DFT results

crystal & space group & case & theory & remark & result \\
\hline
intermediate in the aqueous cleavage of the Si-N bond of SiH-NH at a corner of the cage Si4(NH)6, whose other corners bear H (a cluster model of silicon nitride) by HF2⁻ & - & 3 further explicit waters, etchant at 1 mol/L, associative path; at this point: adduct & ωB97M-V/SMD//B3LYP-D4 & - & Si-N Wiberg bond order (bond to the leaving group) 0.34; net atomic charge of the silicon centre from intrinsic atomic orbitals 1.54 e; intrinsic atomic orbital (IAO) charge of the departing nitrogen -0.98 e; Wiberg bond index of the newly formed Si–F bond 0.49 \\
cubic iridium (Ir) & Fm-3m & C-H pair (interstitial C and interstitial H), cell with 108 lattice sites, solute–solute distance 4.08 Å, 1 bridging host atom, C 6-fold and H 6-fold coordinated to Ir & r²SCAN & - & change in relaxation volume upon pair formation 0.2 Å³; greatest distance moved by a host atom 0.12 Å; q_Bader(C) -0.61 e; minimum C-Ir distance 2.01 Å; q_Bader(H) -0.01 e; minimum H-Ir distance 1.79 Å \\
InGaZnO4 in the amorphous state & - & O atom (bonded to 1 In, 1 Ga and 2 Zn; 3.56 Å from the defect) at an O vacancy (charge 0; the missing O was bonded to 1 In, 1 Ga and 2 Zn; nearest metals Ga at 1.8 Å, In at 2.3 Å, Zn at 2.5 Å, Zn at 2.5 Å and Zn at 3.2 Å) & r²SCAN & not checked against measurements; a learned potential made the glass; with the core hole its sign may differ & O 1s binding energy shift in the initial-state approximation, relative to the O mean in the pristine film -0.04 eV; initial-state O 1s core-level shift (CLS) from the same atom's binding energy in the pristine structure -0.18 eV \\
cyclo[CCHCHCHCH](a) → cyclo[CCCHCHCH](a) + H(a) step on a NbSi2(10-12) slab with Si termination & - & - & optB88-vdW//rev-vdW-DF2 & the same calculation in rev-vdW-DF2 missed its lab check; the surface itself rearranges & Ea from the adsorbed reactant 1.08 eV \\
hydrogenated amorphous silicon carbonitride (a-SiCN:H, 39 at.% H, Si36N22C28H54 cell) & - & reaction Si-C + HF → Si-F + H-C of one molecule with one Si-C bond, one site picked for a low-lying TS, d(Si–C) = 1.92 Å, attacked Si bound to 2 N + 2 C, leaving C to 1 H + 3 Si, ∠Si–C–X = 93°, 102°, 146° & r2SCAN on r2SCAN+rVV10 geometries & the same calculation in r2SCAN+rVV10 missed its lab check on reaction energies; the glass is a bond-switching model & reaction energy relative to the gas-phase molecule and the pristine glass (negative = exothermic) -1.66 eV \\
layered hexagonal (held flat) Al0.75Sc0.25N with Ge on 6.25% of the cation sites and compensating vacancies on 2.08% of the cation sites & - & stress-free, one quasi-random Al32Sc12Ge3N48 cell & GGA-PBEsol & not checked against measurements & energy difference from the wurtzite phase, E − E_wurtzite 100.4 meV per formula unit \\
otherwise H-passivated Si(111) surface & - & reaction Ge2H6(g) → Ge2H5* + H* (dissociative adsorption) at two neighbouring top atoms (bare Si and bare Si), 1.15 nm² surface cell & transition-state theory on RPBE//r2SCAN+rVV10 & r2SCAN+rVV10 missed its lab check on barriers & log10 of the reaction rate per free site in s⁻¹ from the gas at 1 Torr and 400 °C 0.1; log10 of the reaction rate per free site in s⁻¹ from the gas at 1 Torr and 600 °C 0.5; log10 of the reaction rate per free site in s⁻¹ from the gas at 1 Torr and 800 °C 0.7; log10 of the reaction rate per free site in s⁻¹ from the gas at 1 Torr and 1000 °C 1.0 \\
polar dissociation of an isolated AlCl2(PH3) molecule to AlCl(PH3)⁺ and Cl⁻ by electron impact & - & - & CCSD(T)//ωB97X-D3(BJ) & not checked against measurements & thermochemical threshold at 0 K 7.49 eV \\
monoclinic HZO (HfZrO4) & P2_1 & point defect Ge(Hf), atomically ordered alloy & r2SCAN with HSE06 band edges & the carriers may be the host's own; a charge may not be stable & highest stable charge q 2 e \\
gas-phase reaction WO2(NEtMe)2 → WO2(NEtMe) + NEtMe & - & - & a collision-limit estimate on r2SCAN-D4//PBE0-D3(BJ) & not checked against measurements & log₁₀ of the upper-bound high-pressure-limit rate coefficient in s⁻¹ at 200 °C -18.1; log₁₀ of the upper-bound high-pressure-limit rate coefficient in s⁻¹ at 300 °C -11.4; log₁₀ of the upper-bound high-pressure-limit rate coefficient in s⁻¹ at 400 °C -6.7 \\
an adatom of Ga on free-standing monolayer GaTe & - & - & HSE & depends on the cell's size; such values missed their lab check & (0/−1) acceptor level above the valence band 2.28 eV; (0/−1) acceptor level below the conduction band -0.11 eV; defect level ε(0/-1) with respect to the vacuum level -3.45 eV \\
cubic scandium trialuminide (Al3Sc) & Pm-3m & migration of the boron interstitial, B2H6/H2 atmosphere at 1 bar per gas, treated as a dilute solid solution with no compound precipitation & RPBE + harmonic transition-state theory on rescaled r2SCAN geometries and vibrations & not checked against measurements; beyond the dilute limit, so only a formal value & log10 permeability in atoms/(m·s) at 800 °C 14.0 \\